DFT results

Q: What does the study of adsorption in HSE06 (starting from r²SCAN's structures) give for the (001) surface of Rh4SiAs3 (Pm) (remark: on one of two sides that nearly tie)?
A: The E_ads(H) from HSE06 is -0.286 eV and the ΔE_ads(H) − ΔE_ads(CO) (HSE06) is 0.68 eV.